Computed values

[DFT (PBEsol)] Al2GaN4Sc (R3m): bulk modulus = 239 GPa
[PET-OMAD-S (machine-learned potential)] N3NbVZr (Cm): average volume per atom = 10.4 Å³ per atom
[PET-MAD-S 1.6 (machine-learned potential)] Au2CdS3SiTe (Cm): Hill shear modulus = 13.98 GPa, polycrystalline Young's modulus (Hill) = 36.94 GPa, Poisson's ratio (Voigt–Reuss–Hill average) = 0.321, speed of sound (longitudinal, polycrystalline) = 2.835 km s⁻¹, S-wave velocity of the polycrystalline material = 1.455 km s⁻¹, Debye temperature from elastic constants = 168.6 K
[vdW-DF-cx] barium metastannate (C2/m) (remark: doubtful: it includes the strain energy of another functional's geometry): ΔH_f = -2.24 eV atom⁻¹
[hybrid DFT (HSE06)] NiPdSi4 (P4/mmm) (remark: doubtful: it includes the strain energy of another functional's geometry): ΔH_mix relative to NiSi2 (Fm-3m) and PdSi2 (Fm-3m) = 15.35 meV per atom
[BEEF-vdW] HfReSe2Te2 (P-6m2): mean density of states in a window of roughly ±0.2 eV centred on E_F = 0.538 states/eV per atom
[MS0] Al2Ga3P2Sb3 (R3m) (remark: doubtful): average electron effective mass = 0.20 m_0
[DFT (PBEsol)] In2Pb (C2/m): mean density of states in a window of roughly ±0.2 eV centred on E_F = 0.440 states/eV per atom
[r2SCAN+D3(BJ)] Bi2Se6Sr3 (R-3m), [1-100] axis strained uniaxially by -0.5%: average volume per atom = 29.7 Å³ per atom
[DFT (PBEsol)] InPdTiZn (F-43m): frequency of the lowest Γ-point optical mode (negative values denote imaginary frequencies) = 116.4 cm-1
[DFT (r2SCAN)] Ba2C4CaCdO12 (Pm): ΔH_f = -2.22 eV atom⁻¹
[DFT (r2SCAN)] AlGaN2 (P4/nmm), pressure: 8 GPa: frequency of the lowest Γ-point optical mode (negative values denote imaginary frequencies) = 165.6 cm-1, κ_l,avg (300 K) = 28.18 W/(m K), in-plane (⊥ c) lattice thermal conductivity at room temperature = 30.84 W/(m K), c-axis κ_lat at room temperature = 22.85 W/(m K), average lattice thermal conductivity of the isotopically pure crystal at room temperature = 28.41 W/(m K)
[hybrid DFT (HSE06)] BaPdGe3 (Fmm2): mean density of states in a window of roughly ±0.4 eV centred on E_F = 0.296 states/eV per atom, highest phonon frequency at q = 0 for the cell used in the calculation = 212.2 cm-1
[DFT (LDA)] IrNi3Rh5 (P31m) (remark: doubtful: the smearing may have much effect on the result): magnetic moment per atom = 0.00 μ_B/atom
[MACE-MPA-0 (machine-learned potential)] BCu2GaS4 (I-42m): Hill shear modulus = 34.99 GPa, polycrystalline Young's modulus (Hill) = 92.82 GPa, elastic tensor component C11 = 116.3 GPa, elastic tensor component C12 = 76.38 GPa, elastic tensor component C13 = 72.61 GPa, elastic tensor component C33 = 127.2 GPa
[HSEsol] Ag4C2O5S (Pm): average volume per atom = 14.1 Å³ per atom
[DFT (r2SCAN)] AgCuTi8Zn2 (I4/mmm): volumetric mass density = 5.879 g/cm^3, avg. NN distance r_NN = 2.773 Å, a = 4.201 Å, c = 21.93 Å, mean Ag–neighbor distance (12 nearest neighbors) = 2.859 Å, mean Cu–neighbor distance (12 nearest neighbors) = 2.859 Å
[HISS] AsCHf2 (P63/mmc): mean density of states in a window of roughly ±0.2 eV centred on E_F = 0.334 states/eV per atom
[hybrid DFT (HSE06)] Cr2GaC (C2/m): mean density of states in a window of roughly ±0.2 eV centred on E_F = 0.179 states/eV per atom, spin polarization P close to the Fermi level = 15.70 %, maximum local spin moment = 2.786 μ_B
[MACE-MPA-0 (machine-learned potential)] GaLaSSe (Pm): frequency of the lowest Γ-point optical mode (negative values denote imaginary frequencies) = 82.50 cm-1
[hybrid DFT (HSE06)] Ag4Te4Ti (I-42m): ΔH_f = -0.39 eV atom⁻¹
[PET-MAD-S 1.6+D3(BJ) (machine-learned potential)] Cd4ZnTe5 (R3m) (remark: without LO-TO splitting): top zone-centre optical mode = 190 cm-1
[DFT (r2SCAN)] CoO2Pt delafossite, ε_biax = -1.2% in the (0001) plane: frequency of the lowest Γ-point optical mode (negative values denote imaginary frequencies) = 164.5 cm-1
[DFT (r2SCAN)] Zr6Mn2FeRh3 (Cmmm): mean Fe–neighbor distance (8 nearest neighbors) = 2.761 Å